Calculated properties

At the GGA-PBEsol level, Fe2AsCl in R3m shows a volume of 14.9 A^3/atom.
According to HSE06 hybrid DFT, Ag2Sb2MnSe6 in C2, #5 (44% unlike-species pairs, C2 ordering) has a magnetic moment of 0.37 μB per atom.
According to LAK, CdSnO3 in R-3c, #167 (+2% (0001) biaxial strain) has an optical absorption threshold at 10 per micron of 3.382 eV, a reflectance R at λ = 589 nm of 14.09 %, a real part of the complex refractive index at 589 nm of 2.200, an absorption index k at 589 nm of 0.053, a real part of the complex refractive index at 193 nm of 2.259 and an absorption index k at 193 nm of 0.666.
At the r2SCAN+D3(BJ) level, WSSe in P3m1, #156 (20% unlike-species pairs, P3m1 ordering) shows a volume of 19.2 A^3/atom.
At the GGA-PBEsol level, BaSrZrTaO6 in P4/nmm, #129 (shear strain of +0.75% between the [001] and [110] directions) shows a density of states N(E) averaged over approximately EF ± 0.4 eV of 0.189 states/eV per atom, an elastic strain energy of 0.163 meV/atom and a shear stress of 0.496 GPa.
According to GGA-PBEsol, Cu4In3Bi in C2/m, #12 has a density of states N(E) averaged over approximately EF ± 0.4 eV of 0.380 states/eV per atom and a largest normal-mode wavenumber at the simulation cell's Brillouin-zone center of 232.6 cm-1.
According to MEAM (force field), FePd7 in Fm-3m (remark: without LO-TO splitting) has a highest Γ-point phonon frequency of 204 cm-1.
At the HSE06 hybrid DFT level, Ir3Co4 in R3m, #160 (+2% axial strain in the [1-100] direction) shows a magnetic moment of 1.22 μB per atom.
According to r2SCAN meta-GGA, B4N3Sb in Amm2 has a volume of 11.0 A^3/atom.
At the HSE06 hybrid DFT level, BaNiCu2 in R3m, #160 (-1% (0001) biaxial strain) shows a computed energy gap of 0.00 eV.
According to r2SCAN meta-GGA, Co2SbPO6 in Cmcm (remark: not the ground state) has a volume of 12.2 A^3/atom.
According to TASK, Hg3Mg3SSe5 in P3m1, #156 has an orientationally averaged effective hole mass (harmonic average) of 0.339 m₀.
At the LAK level, VNbO4 in I-4m2, #119 shows a density of states N(E) averaged over approximately EF ± 0.2 eV of 0.183 states/eV per atom, a spin polarisation near the Fermi level of 85.74 % and a largest single-site spin moment (m_max) of 1.816 μ_B.
According to r2SCAN+rVV10, HgCN2 in P21/c (-1.5% biaxial strain in the (001) plane, other dimensions held) has a median photon energy hν for optical transitions of 6.531 eV.
According to SCAN, Co2GaGe in Fm-3m (+0.75% uniaxial strain along [111]) has a volume of 11.7 A^3/atom.
According to PET-OMat-S (machine-learned potential), Nb2MoIrO8 in Imm2, #44 has a lowest zone-centre optic mode frequency (negative when imaginary) of 77.16 cm-1.